Computed values

Compound	Case	Theory	Remark	Result
CH2CHCCH(ads) → CHCHCCH(ads) + H(ads) on Al-terminated NiAl(100)	-	rev-vdW-DF2	-	C-H distance in the transition state (breaking bond) 1.80 Å; magnitude of the transition state's imaginary frequency (rigid slab) 877 cm-1; net Bader charge on the adsorbate in the transition state -3.50 e; zero-point correction to the forward barrier -0.20 eV
the reaction HCOOH* → COOH* + H* on Ru(0001) precovered with 3.1 Me-amd per nm²	1.59 nm² cell, Me-amd: N,N'-dimethylacetamidinate	rev-vdW-DF2	-	C-H distance in the transition state (breaking bond) 1.35 Å; magnitude of the transition state's imaginary frequency (rigid slab) 202 cm-1; net Bader charge on the adsorbate in the transition state -0.61 e; zero-point correction to the forward barrier -0.11 eV
the reaction CH3* → CH2* + H* on Si-terminated MnP-type RhSi(011) (axes b < a < c) precovered with 8.8 CH3 per nm²	1.58 nm² cell	rev-vdW-DF2	the layer has a lower arrangement that the search missed; counts from the reactant's rearranged layer; the search may have missed a lower arrangement of the layer	C-H distance in the transition state (breaking bond) 1.92 Å; magnitude of the transition state's imaginary frequency (rigid slab) 367 cm-1; net Bader charge on the adsorbate in the transition state -0.28 e; zero-point correction to the forward barrier -0.12 eV
cyclo[CH2CH2CH2CH2CH2]* ⟶ cyclo[CH2CH2CH2CH2CH]* + H* on Mo5Si3(110) with Si termination	-	rev-vdW-DF2	-	C-H distance in the transition state (breaking bond) 1.56 Å; magnitude of the transition state's imaginary frequency (rigid slab) 913 cm-1; net Bader charge on the adsorbate in the transition state -0.31 e; zero-point correction to the forward barrier -0.17 eV
reaction Mo((CH3)3CN)2(N(CH3)2)2* → Mo((CH3)3CN)2(CH3NCH2)(N(CH3)2)* + H* on Mo(321) precovered with 7.8 O per nm²	1.67 nm² surface supercell	rev-vdW-DF2	the layer rearranges into a higher form than its reference, and a lower one may exist	C-H distance in the transition state (breaking bond) 1.56 Å; magnitude of the transition state's imaginary frequency (rigid slab) 1002 cm-1; net Bader charge on the adsorbate in the transition state -1.36 e; zero-point correction to the forward barrier -0.19 eV
step from cyclo[C(CHCH3)CH(O)CHCHCH]* and O* (initial state) to cyclo[C(CHCH2)CH(O)CHCHCH]* and OH* (final state) on the Rh(100) facet	-	rev-vdW-DF2	-	C-H distance in the transition state (breaking bond) 1.34 Å; H-O distance in the transition state (forming bond) 1.26 Å; magnitude of the transition state's imaginary frequency (rigid slab) 1289 cm-1; net Bader charge on the adsorbate in the transition state -1.17 e; zero-point correction to the forward barrier -0.10 eV
reaction Cu(cod)* → Cu(cyclo[CH2CH2CHCHCH2CHCHCH])* + H* on Al/Cu-terminated η2-CuAl(001) (axes b < c < a)	cod: 1,5-cyclooctadiene	rev-vdW-DF2	the barrier may be too low, as DFT didn't follow the whole path	C-H distance in the transition state (breaking bond) 1.47 Å; magnitude of the transition state's imaginary frequency (rigid slab) 987 cm-1; net Bader charge on the adsorbate in the transition state -1.14 e; zero-point correction to the forward barrier -0.17 eV
reaction Co(iPr-amd)2* → Co(CH3CH(CH3)NC(CH3)NC(CH3)CH3)(iPr-amd)* + H* on Co/Si-terminated CoSi(100) precovered with 2.6 CH3 per nm²	1.56 nm² cell, iPr-amd: N,N'-diisopropylacetamidinate	rev-vdW-DF2	the barrier may be far too high, as the path may not begin at the reactant's lowest pose	C-H distance in the transition state (breaking bond) 1.79 Å; magnitude of the transition state's imaginary frequency (rigid slab) 205 cm-1; net Bader charge on the adsorbate in the transition state -0.81 e; zero-point correction to the forward barrier -0.20 eV
reaction C6H6* → cyclo[CCHCHCHCHCH]* + H* on Si-terminated Mo3Si(110) precovered with 17.7 Si per nm²	1.35 nm² surface supercell	rev-vdW-DF2	the search may have missed a lower arrangement of the layer	C-H distance in the transition state (breaking bond) 1.34 Å; magnitude of the transition state's imaginary frequency (rigid slab) 788 cm-1; net Bader charge on the adsorbate in the transition state -0.49 e; zero-point correction to the forward barrier -0.18 eV